First-principles data

When a neutral platinum vacancy in Al4Ni3Pt (I4/mmm) (32-atom cell) is calculated with DFT-r2SCAN, the mean outward shift of the defect site's first shell of neighbours is -0.075 Å and the largest shift of a host atom is 0.172 Å.
We ran DFT-r2SCAN on a neutral aluminum antisite on the gallium site (site 1 of 2) in Al2Ga3InP6 (C222) (24-atom cell) and found that its mean outward shift of the defect site's first shell of neighbours is 0.001 Å and its largest shift of a host atom is 0.004 Å.
We ran DFT-r2SCAN on a neutral iron antisite on the palladium site (next to 12 Pd) in Pd7Fe (Fm-3m) (32-atom cell) and found that its mean outward shift of the defect site's first shell of neighbours is -0.036 Å and its largest shift of a host atom is 0.036 Å.
We ran DFT-r2SCAN on a neutral Ag vacancy (next to 2 Ag, 5 Ca and 2 Sr) in SrCa3Ag4 (Pmm2) (32-atom cell) and found that its mean outward shift of the defect site's first shell of neighbours is 0.020 Å and its largest shift of a host atom is 0.067 Å.
When a neutral gallium antisite on the aluminum site in ordered Sc0.25Ga0.5Al0.25N (Amm2) (32-atom cell) is calculated with DFT-r2SCAN, the mean outward shift of the defect site's first shell of neighbours is 0.053 Å and the largest shift of a host atom is 0.055 Å.
We ran DFT-r2SCAN on a neutral sodium vacancy in sodium tetrabromogallate (Pnma) (24-atom cell) and found that its mean outward shift of the defect site's first shell of neighbours is 0.008 Å and its largest shift of a host atom is 0.115 Å.
We ran DFT-PBEsol on a neutral chlorine vacancy in americium oxychloride (P4/nmm) (24-atom cell) and found that its mean outward shift of the defect site's first shell of neighbours is -0.063 Å and its largest shift of a host atom is 0.221 Å.
We ran DFT-r2SCAN on a neutral lanthanum antisite on the silver site in Ga2AgLa2 (C2/m) (30-atom cell) and found that its mean outward shift of the defect site's first shell of neighbours is 0.145 Å and its largest shift of a host atom is 0.325 Å.
When a neutral platinum vacancy in PtRhY (Imma) (36-atom cell) is calculated with DFT-r2SCAN, the mean outward shift of the defect site's first shell of neighbours is -0.078 Å and the largest shift of a host atom is 0.105 Å.
We ran DFT-r2SCAN on a neutral niobium vacancy in Nb2ScSi2 (P4/mbm) (30-atom cell) and found that its mean outward shift of the defect site's first shell of neighbours is -0.028 Å and its largest shift of a host atom is 0.047 Å.
We ran DFT-r2SCAN on a neutral tellurium antisite on the germanium site in CoGeTe (Pbca) (24-atom cell) and found that its mean outward shift of the defect site's first shell of neighbours is 0.072 Å and its largest shift of a host atom is 0.142 Å.
We ran DFT-r2SCAN on a neutral cesium vacancy in BiCsSTe (R3m) (28-atom cell) and found that its mean outward shift of the defect site's first shell of neighbours is 0.049 Å and its largest shift of a host atom is 0.135 Å.
We ran DFT-r2SCAN on a neutral gallium vacancy (site 1 of 3) in SnGa4Pt3Sr2 (P-4m2) (30-atom cell) and found that its mean outward shift of the defect site's first shell of neighbours is 0.036 Å and its largest shift of a host atom is 0.073 Å.
We ran DFT-PBEsol on a neutral manganese vacancy in potassium manganese chloride (I4/mcm) (30-atom cell) and found that its mean outward shift of the defect site's first shell of neighbours is 0.127 Å and its largest shift of a host atom is 0.489 Å.
When a neutral zinc vacancy in ZnRh2Sr3 (R-3c) (24-atom cell) is calculated with DFT-r2SCAN, the mean outward shift of the defect site's first shell of neighbours is -0.035 Å and the largest shift of a host atom is 0.069 Å.
When a neutral bismuth vacancy (12-fold site) in Bi3La7N2 (I4/mmm) (24-atom cell) is calculated with DFT-r2SCAN, the mean outward shift of the defect site's first shell of neighbours is -0.017 Å and the largest shift of a host atom is 0.053 Å.